Compound & Case & Functional & Isotropic ¹³C hyperfine coupling a [MHz] & Axial ¹³C hyperfine coupling b (A∥ = a + 2b) [MHz] & Net spin on the atom (in its Voronoi cell) [electrons] \\
\hline
3C-SiC & H–vacancy complex (H$_{i}$–v$_{Si}$), 3C polytype, charge -1, spin 1, about C3v symmetry, nucleus: C with 4 Si at 1.88 to 1.91 Å, 2.97 Å from the atom with the most spin, mean of 6 alike & DD-PBE0 on HSE06 geometries & 6.63 & 1.80 & 0.032 \\